DFT results

formula, symmetry, system, functional, remark, result, measured
BiGaO2Te, I4mm, -, r²SCAN, -, calculated band gap 0.00 eV, -
ordered Hf0.5Zr0.5O2, Pc, -, GLLB-SC, -, calculated smallest direct gap 7.388 eV, -
ordered InGa0.5Al0.5O3, R3, -, r²SCAN, -, mean electron mass 0.24 m_e, -
aluminum arsenate (AlAsO4), I-4, +0.8% (001) biaxial strain, HSE06@PBE, -, calculated smallest direct gap 6.362 eV, -
Janus SnSSe, -, -, HSE06, -, calculated smallest direct gap 1.890 eV, -
ZrMoSiN, R3m, -, MACE-MPA-0 (machine-learned potential), -, bulk modulus 95 GPa, -
CaNiH3, Pm-3m, -, PBE, -, density of states within about 0.2 eV of the Fermi level 0.173 states/eV per atom, -
BaTiO3, Pm, -, PBEsol, -, lattice constant a 4.009 Å; lattice constant b 3.964 Å; lattice constant c 4.022 Å; density 6.059 g/cm³; mean distance to the nearest neighbour 2.077 Å; β of the conventional cell 90.17 °, "BaTiO3 (tetragonal, P4mm): density 5.9988 g/cm³ (single crystal, 298 K)"
Na3Ni3CrO8, R-3m, -, PBE+U, -, volume 11.1 Å³/atom, -
LiRuCd2, Fm-3m, fixed LiRuIn2 cell, PBEsol, doubtful, density of states within about 0.2 eV of the Fermi level 0.596 states/eV per atom, -
PbSi5Ge6, C2, -, PBE, -, volume 23.5 Å³/atom, -
NiZnSn2, P-3m1, -, PBE, -, volume 19.7 Å³/atom, -